Simulation summary

DD-RSH-CAM gives VSc3O4Br4 (Fmm2) (at 6 GPa) a calculated electronic band gap of 4.8 eV.

AM05 predicts that ordered Mg0.5Zn0.5S0.75Se0.25 (Pm) has a calculated electronic band gap of 2.3 eV.

HISS gives Pt4IrCo5Gd2 (Immm) (remark: doubtful: the cell isn't fully relaxed) a calculated electronic band gap of 0.0 eV.

hybrid DFT (HSE06) gives Lu2ZrN3 (P-3m1) (on the lattice of Y2ZrN3) a calculated electronic band gap of 0.0 eV.

hybrid DFT (HSE06) predicts that CaZn2Al (R-3m) (on the lattice of CaCu2Al) has a calculated electronic band gap of 0.0 eV.

PBEsol+DMFT gives Ti2CuAl3 (Cmmm) a calculated electronic band gap of 0.0 eV.

r2SCAN50 predicts that Cd2MgO3 (P-3m1) has a calculated electronic band gap of 5.2 eV.

vdW-DF2 predicts that RbPCl6 (C2/m) (remark: doubtful: it relaxed to a cell whose proportions differ from the given one's by over 8%) has a calculated electronic band gap of 0.9 eV.

HISS gives ordered Ga0.8Al0.2P0.2Sb0.8 (R3m) (remark: doubtful) a calculated electronic band gap of 0.2 eV.

hybrid DFT (HSE06) predicts that HgTiSe2 (R3m) has a calculated electronic band gap of 0.0 eV.

hybrid DFT (HSE06) predicts that Cu2Sb (Fm-3m) (on the lattice of Rh2Sb) has a calculated electronic band gap of 0.0 eV. Experimentally, unstrained Cu2Sb (P4/nmm) has a band gap of 0 eV (a metal, no gap).

WC gives Pb3SnCo2 (Fmm2) a calculated electronic band gap of 0.0 eV.

PBEsol+DMFT predicts that RhLiKRbH6 (P3m1) has a calculated electronic band gap of 3.4 eV.

MN12-SX gives Ca2MgSe3 (P-3m1) a calculated electronic band gap of 3.4 eV.

DFT-PBEsol gives NaCl-type BaTe a calculated electronic band gap of 1.4 eV.

DFT-PBEsol predicts that AuAg2Mg3Ca6 (Cmmm) has a calculated electronic band gap of 0.0 eV.

HISS+SOC gives Ir2RhAl3 (Cmmm) a calculated electronic band gap of 0.0 eV.

GW (G₀W₀@r2SCAN) predicts that Mg2Hg3Te5 (I-4m2) has a calculated electronic band gap of 1.1 eV.

r2SCAN+rVV10 gives Ba2H2O2ClBr (P3m1) (on the lattice of Sr2H2O2ClBr) a calculated electronic band gap of 5.4 eV.

TASK predicts that AlGa2B2P5 (R3m) has a calculated electronic band gap of 1.3 eV.

CAM-B3LYP predicts that GaIn5P4As2 (P3m1) has a calculated electronic band gap of 3.0 eV.

evGW0@PBEsol gives CsRbLi2Se2 (P4mm) (on the lattice of CsRbLi2S2) a calculated electronic band gap of 4.2 eV.

DD-r2SCANH gives ordered Sn0.5Ge1.5SiN4 (R-3m) a calculated electronic band gap of 3.0 eV.

DFT (r2SCAN) gives ordered Ag2ZnIn0.5Ga0.5 (Cmmm) (+0.75% uniaxial strain along [001]) a calculated electronic band gap of 0.0 eV.